Simulation summary

## dissociation of adsorbed CH₃CH(CH₃)OH into adsorbed CH₃CH(CH₂)OH and H on the Ir(111) surface precovered with 1.9 MeCp ligands per nm², surface cell area 1.61 nm²
harmonic transition-state theory on rev-vdW-DF2 results
remark: this method missed its lab check on clean surfaces' barriers; any barrier to entering the layer is left out; may be too fast, as any rise to the separated fragments isn't counted
log10(reaction probability per collision from the gas) at 300 °C, site blocking by the layer ignored: -5.1

## NH-precovered Rh(211) (9.4 NH per nm²) with adsorbed NH₃, surface cell area 1.07 nm²
RPBE//rev-vdW-DF2 results
remark: the same calculation in rev-vdW-DF2 missed its lab check on clean surfaces
E_ads (negative if bound): -0.20 eV

## hydroxylated monoclinic ZrO2(-111), with 4.5 bridging OH per nm², Cl atom (bonded to Si; accepting an H bond from O) of intact adsorbed SiCl4, coverage 0.75 per nm²
PBEsol ΔSCF on r2SCAN+rVV10 geometries results
remark: its lab check passed, but had no case like this; partly dissociated, with a bond stretched by over 18%; a bond of the surface opens
Cl 2p3/2 binding energy (referenced to the vacuum level of the adsorbate-free surface, calibrated to one measured line): 203.36 eV

## a regular Al-Sn bond near the interface of amorphous Al2O3 on SnO(001), 0.7 Å into the SnO from interface 1, total charge 0, reaction: Al-Sn + HF → Al-F + H-Sn
HISS results
remark: one path at one site in one model; may include a change elsewhere in the stack; more than one step, with one saddle converged; not checked against measurements
ETS − EIS: 1.81 eV

## monoclinic Ga₂O₃, Be_{Ga}–V_{O} pair, CN(Ga site) = 6 O at 2.00 Å on average, CN(O site) = 3 Ga at 1.87 Å on average, total moment 1 μ_B in the 0 charge state and 0 μ_B in the -1 charge state, using the metastable structure of the 0 charge state
DD-r2SCAN results
remark: one charge is never the lowest (negative U); such values missed their lab check
emission FWHM at 0 K for electron capture in charge state 0: 0.56 eV

## amorphous In-Ga oxide (In:Ga = 1:1), In atom (bonded to 5 O; 3.51 Å from the defect) at an O vacancy (charge +2; the missing O was bonded to 1 In and 3 Ga; nearest metals Ga at 2.2 Å, Ga at 2.3 Å, Ga at 2.3 Å, In at 2.7 Å and Ga at 3.0 Å)
HSE06 on r2SCAN geometries results
remark: such values missed their lab check, which had only other elements; a learned potential made the glass
nuclear quadrupole interaction constant C_Q(¹¹⁵In): 279 MHz

## the aqueous cleavage of the Ga-O bond of Ga(OH)2(H2O)-OGa(OH)2(H2O) (a cluster model of Ga2O3) by oxalic acid, 3 further explicit waters, etchant at 1 mol/L, a path on which the metal first binds the new group
ωB97M-V/SMD//B3LYP-D4 results
remark: this method missed its lab check; no saddle was found, so a constrained structure stands in for it; includes the metal's uptake of water; the metal may hold too few waters; forms with a further bridge, which can be much lower, were left out
electronic energy at the second saddle point (forming Ga···O bond) with the separated reactants taken as zero: -124.1 kJ/mol

## clean (001) facet of m-HfO₂, etch step SF4(g) → F (on 1 Hf) + F (on 2 Hf) + SF2 (on 1 O), with the surface's Hf-O parted (SF4 breaking its S-F bond), 1.06 nm² surface cell
HSE06-D3(BJ)//r2SCAN+rVV10 results
remark: not checked against measurements; the surface is metastable, as it has a lower form
ΔE_rxn (separated reactants → product): -4.93 eV

## InGaZnO4 (R3m) with Ti on 4% of the Zn sites (4.9×10²⁰ cm⁻³), crystal with Ga and Zn in separate layers, periodic array of neutral dopants, at the undoped r2SCAN lattice, no spin-orbit coupling
TASK on r2SCAN geometries results
remark: not checked against measurements
rms electron–impurity matrix element times supercell volume at momentum transfer 0.50 Å⁻¹, 0.80 eV from the band edge: 42 eV Å³

## the reaction Ru(chd)(CO)2* → Ru(chd)(CO)* + CO* on Ru(10-15), chd: 1,3-cyclohexadiene
harmonic transition-state theory on r2SCAN+rVV10//rev-vdW-DF2 results
remark: the same calculation in rev-vdW-DF2 missed its lab check on barriers; an adsorbate's ring lies on the surface, and has nearly left its metal
log10 of the reverse rate constant in s⁻¹ at 300 °C, per site at unit coverages: 9.8

## pristine Ta(110), Cl atom (in Cl4W; bonded to W, and to 3 Ta of the surface; one of 4 alike) of the adsorbed product of the step WCl5 → WCl4* + Cl*, surface coverage 0.81 nm⁻²
RPBE ΔSCF on r2SCAN+rVV10 geometries results
remark: its lab check passed, but had no case like this; the product may have lower forms
Cl 2p3/2 binding energy (referenced to the Fermi level, calibrated to one measured line): 200.21 eV

## amorphous In-Zn oxide (In:Zn = 5:1), O atom (bonded to 2 In and 1 Zn; 3.86 Å from the defect) at two interstitial H from a split H2 (charge 0; as one H on metal and a hydroxyl; the metals nearest to either H are In at 1.8 Å, Zn at 2.3 Å, Zn at 2.4 Å, In at 2.8 Å and In at 2.8 Å)
r²SCAN results
remark: such values missed their lab check; a learned potential made the glass
¹⁷O QCC (C_Q): 4.66 MHz
EFG asymmetry parameter η: 0.71

## SnO in P4/nmm, tetragonal, litharge structure, in tension along [001], other stresses relaxed
r2SCAN+rVV10 results
volume change at 1% tensile strain: 0.9 %
volume change at 2.5% tensile strain: 2.2 %
volume change at 5% tensile strain: 4.4 %
volume change at 5.6% tensile strain: 4.9 %
volume change at 6.2% tensile strain: 5.5 %
volume change at 7.5% tensile strain: 6.6 %

## H loss from Si₂H₆* to give SiH₃SiH₂* and H* on the Si-terminated (112) facet of tetragonal-phase MoSi₂ already carrying 5.6 I adatoms per nm², surface cell area 1.24 nm²
RPBE//rev-vdW-DF2 results
remark: the surface itself rearranges; the layer rearranges into a higher form than its reference, and a lower one may exist; the barrier may be far too high, as the path may not begin at the reactant's lowest pose; the search may have missed a lower arrangement of the layer
reverse Ea relative to isolated adsorbed products: 0.91 eV

## amorphous Ga-Zn-O with Ga:Zn = 1:1, Zn atom (with a share of the trapped electrons; neighbours O at 1.93, 2.01 and 2.05 Å; nearest metal Ga at 2.50 Å; 2.74 Å from the defect) at interstitial H (charge -1; as a hydroxyl; nearest metals Zn at 2.4 Å, Zn at 2.4 Å, Zn at 2.6 Å, Zn at 2.7 Å and Zn at 3.2 Å)
r2SCAN ΔSCF results
remark: not checked against measurements; a learned potential made the glass; metals trap two of the electrons; includes a lasting rearrangement of the glass; without the cell's charged background, about 0.2 eV higher per unit of positive charge
zinc 2p core-level binding energy minus its mean value in the film without defects: -0.38 eV

## hydroxylated (101) face of α-cristobalite SiO₂ with 4.9 OH nm⁻² present as single silanols, band of the Si-O stretch of OH bonded to Mo and Si (mixed with the bend of OH bonded to Si; motion of the slab's own bonds; 2 modes per cell) at the reacting site after the step Mo(CO)6 → Mo(CO)5* + CO, cell area 1.6 nm²
rev-vdW-DF2 results
remark: such values missed their lab check in r2SCAN+rVV10; the product may have lower forms
intensity-weighted band center in the harmonic approximation: 865 1/cm

## 4H-SiC in P6₃mc, hexagonal, Si_{C}–Cᵢ pair, 4H polytype, charge +1, spin 1/2, on the quasi-cubic site of C, about Cs symmetry, nucleus: Si with 1 C at 1.90 Å and 4 Si at 2.18 to 2.33 Å, part of the defect, 1.9 Å from the atom with the most spin
r2SCAN on HSE06 geometries results
remark: this charge is never the stable one; the isotropic part lacks core polarization
²⁹Si isotropic hyperfine coupling constant: 23.9 MHz
anisotropic part b of the silicon-29 hyperfine interaction (where A∥ = a + 2b): -2.56 MHz

## RuSi in Pm-3m, free-standing 2.27 nm thick (110) film, 11 atomic layers, 300 K, current along [001]
PBEsol + non-self-consistent spin-orbit coupling on rescaled r2SCAN geometries results
remark: not checked against measurements
G_ball/W: 17.3 G₀/nm
ballistic conductance normalised to cross-sectional area: 0.592 ×10¹⁵ S/m²
bulk-normalized ballistic conductance per area: 1.35
relative conductivity σ/σ_bulk (constant-τ approximation, same τ for both): 1.02

## CoSi2 in Fm-3m, Re migration by the interstitial mechanism
RPBE on r2SCAN geometries results
remark: not checked against measurements
migration energy for three-dimensional diffusion: 2.79 eV
solution energy at the highest saddle point, relative to bulk Re: 3.31 eV

## the gas-phase reaction [Li(OtBu)]2 → 2 Li(OtBu)
a collision-limit estimate on r2SCAN-D4//PBE0-D3(BJ) results
remark: not checked against measurements
log10 of an upper bound on the high-pressure rate constant in s⁻¹ at 200 °C: -8.3
log10 of an upper bound on the high-pressure rate constant in s⁻¹ at 300 °C: -3.7
log10 of an upper bound on the high-pressure rate constant in s⁻¹ at 400 °C: -0.5

## bare (110) surface of RuAl, ordered monolayer of the thiol C2H6S (R-SH → RS* + ½ H2, R = ethyl)
optB88-vdW on rev-vdW-DF2 geometries results
remark: this kind of calculation missed its lab check; r2SCAN+rVV10's magnetism here may be an artefact
optimal packing density among 3.19, 3.99 and 5.32 (lowest energy per molecule): 3.99 molecules/nm²

## second transition state in the aqueous oxidation of the Si-H bond of Si(SiH3)(OH)2-H (a cluster model of silicon) by H2O2 with F⁻, 3 further explicit waters, etchant at 1 mol/L, its parts already together, multistep oxidation; at this point: H-O forms, Si-H breaks, O-O breaks and 2 H transfers
ωB97M-V/SMD//B3LYP-D4 results
remark: probably too high, as this functional overestimates saddles with a long O-O bond
Wiberg bond order between the central Si and the leaving H: 0.53
intrinsic atomic orbital (IAO) charge on the Si center: 1.33 e
net atomic charge of the leaving H from IAO population analysis: -0.18 e

## Pt in Fm3̄m, cubic, Rh solute atom at an Pt lattice site, coherent TB on (111),
r²SCAN results
remark: this method missed its lab check
Δγ per 1% of sites (dilute random solution estimate): -0.8 mJ/m²

## amorphous In-Ga oxide (In:Ga = 1:2), O atom (neighbours Ga at 1.91 Å (which has 4 O), Ga at 2.04 Å (5 O), In at 2.20 Å (6 O); 3.63 Å from the defect) at interstitial H (charge -1; as H on metal; nearest metals Ga at 1.7 Å, In at 2.1 Å, Ga at 2.5 Å, Ga at 3.1 Å and Ga at 3.4 Å)
r²SCAN results
remark: such values missed their lab check; a learned potential made the glass; usually not the lowest form at this charge
¹⁷O QCC (C_Q): 3.89 MHz
EFG asymmetry parameter η: 0.58

## bare tetragonal SrTiO3(001), TiO2-ended, ordered monolayer of the phosphonic acid C10H6F17O3P (R-PO(OH)2 → RPO3H* + H*, R = 1H,1H,2H,2H-perfluorodecyl, H* on a surface anion), coverage 1.65 molecules nm⁻², 1 per surface cell
r2SCAN+rVV10 on rev-vdW-DF2 geometries results
remark: this kind of calculation missed its lab check; such changes were mostly too negative
ΔWF upon coating (vacuum-level offset, band bending not included): -0.56 eV

## bare Mo(110) surface, band of the rock of CH3 bonded to N (the highest in wavenumber of 4 such; one mode per cell) at the reacting site before the step NMe2* → NMe* + CH3* (earlier: NMe2 is adsorbed alone), cell area 1.1 nm²
PBEsol results
remark: not checked against measurements
absolute IR intensity A per cell (E-field perpendicular to the surface): 5.9 km/mol

## F/Al(110) at a coverage of 6.7 atoms/nm², recoil ejection of AlF from the surface, COM kick to AlF along the outward normal, E_recoil = 8.25 eV, 4 Al-F bonds to slab, group's Al at depth 1.64 Å from topmost atom, A_cell = 0.90 nm², T = 0 K, one run
r2SCAN molecular dynamics results
potential energy change ΔV at 9.04 fs along the trajectory: 1.40 eV
potential energy change ΔV at 21.25 fs along the trajectory: 4.53 eV
potential energy change ΔV at 37.35 fs along the trajectory: 5.71 eV
potential energy change ΔV at 63.5 fs along the trajectory: 5.29 eV
potential energy change ΔV at 92.76 fs along the trajectory: 5.36 eV

## dimerized Si(100)-(2×1) with one terminal Si-Cl bond per dimer atom, etch step (*Si)SiCl3 + H2O(g) → *SiH + SiCl3(OH)(g) (H2O breaking the last Si-Si back bond; once the site has reacted with 2 Cl2), 1.18 nm² surface cell
HSE06-D3(BJ)//r2SCAN+rVV10 with a CCSD(T) cluster correction results
remark: not checked against measurements; includes the strain of a crowded layer
adsorption energy E_ads before reaction (negative = exothermic): -0.09 eV

## amorphous In-Ga-Zn-O (In:Ga:Zn = 1:2:1), O atom (bonded to 1 Ga and 2 Zn; 2.87 Å from the defect) at an O vacancy holding one H (charge +1; as H on metal; the missing O was bonded to 1 In, 1 Ga and 1 Zn; nearest metals Zn at 2.0 Å, Ga at 2.0 Å, In at 2.9 Å, Ga at 3.1 Å and Ga at 3.2 Å)
r²SCAN results
remark: such values missed their lab check; a learned potential made the glass
¹⁷O QCC (C_Q): 5.41 MHz
EFG asymmetry parameter η: 0.34

## reaction AlH2(Cp)* → AlH2* + (Cp)* on Al/Cu-terminated θ-CuAl2(101)
rev-vdW-DF2 results
remark: this method missed its lab check; no saddle was found on the path
activation energy along the proposed path, from the adsorbed reactant: 0.57 eV
maximum energy along the proposed reaction path, relative to the gas-phase reactant: -0.97 eV

## single Ag adatom on 3% biaxially tensile-strained Au(111)
PBEsol results
remark: not checked against measurements
Ed (hopping, easiest direction): 0.110 eV

## wurtzite AlN in P63mc, Re on Al's site, charge -1, spin 5/2, about C3v symmetry, nucleus: Al with 4 N at 1.89 Å, 5.14 Å from the atom with the most spin
HSE06 results
remark: the isotropic part lacks core polarization
smallest-magnitude principal component of A(²⁷Al): 2.25 MHz
aluminum-27 A-tensor principal value ranked second by magnitude: 2.25 MHz
largest-magnitude principal component of A(²⁷Al): 3.09 MHz